{"formula": "Nb13Au3", "sg": "Amm2, #38", "case": "neutral gold on the niobium site (site 2 of 7), 32-atom supercell", "xc": "HSE06", "average DOS within approximately ±0.4 eV of the Fermi level [states/eV per atom]": 0.658}
{"formula": "SnIn2GeP4", "sg": "Fmm2, #42", "case": "neutral vacant germanium site, 32-atom supercell", "xc": "HSE06", "average DOS within approximately ±0.4 eV of the Fermi level [states/eV per atom]": 0.106}
{"formula": "Sc2NiAl4Si2", "case": "(001) film, about 9 Å thick (on the ordered crystal's own axes), with Mg for the outermost Sc", "xc": "PBEsol", "calculated band-gap energy [eV]": 0.00}
{"formula": "BaLaAu4", "case": "slab cut parallel to the (11-20) plane, about 7 Å thick, orientation given in the ordered crystal's axes, with platinum in place of the outermost gold", "xc": "HSE06", "remark": "doubtful", "average DOS within approximately ±0.2 eV of the Fermi level [states/eV per atom]": 0.275}
{"formula": "CuIn2AsTe2", "sg": "I-4m2, #119", "xc": "PBEsol", "elastic constant C44 [GPa]": 30.01, "Poisson's ratio (Voigt–Reuss–Hill average)": 0.314, "polycrystalline longitudinal elastic wave velocity vl [km/s]": 3.712, "transverse elastic wave velocity in the polycrystal [km/s]": 1.934, "θD from the mean sound velocity [K]": 209.3}
{"formula": "In4PAs3", "sg": "R-3m, #166", "case": "neutral vacant arsenic site (site 2 of 2), 32-atom supercell", "xc": "HSE06", "remark": "doubtful", "average DOS within approximately ±0.4 eV of the Fermi level [states/eV per atom]": 0.299}
{"formula": "Cu2ZnO3(100) surface", "sg": "Pmmn, #59", "case": "film thickness 3.9 Å", "xc": "MACE-MPA-0 (machine-learned potential)", "surface energy [J/m2]": 0.78}
{"formula": "Sn3GeSi6", "sg": "Cm", "case": "neutral Ge-on-Si antisite (site 1 of 6), 30-atom cell, from the pure elements", "xc": "LDA", "remark": "doubtful: it includes the strain energy of another functional's geometry", "ΔEf [eV]": -0.13}
{"formula": "Ag2CuAsS4", "sg": "I-4, #82", "case": "substitutional zinc on the silver site (site 1 of 2), site fraction 1/10", "xc": "HSE06", "calculated largest spacing between adjacent energy levels near the Fermi level [eV]": 1.041, "calculated ε(lowest unoccupied) − ε(highest occupied) [eV]": 0.000}
{"formula": "Mn2VGeN", "sg": "I4/mcm, #140", "xc": "PET-OMat-S (machine-learned potential)", "E_form [eV per atom]": -0.46}
{"formula": "MgLaZnIn", "sg": "F-43m, #216", "xc": "HSE06", "remark": "doubtful: the gap is so narrow that the bands may be crossed or inverted", "calculated band-gap energy [eV]": 0.10}
{"formula": "Ca2BiSbO7", "sg": "Imma, #74", "xc": "SOGGA11", "calculated band-gap energy [eV]": 1.24}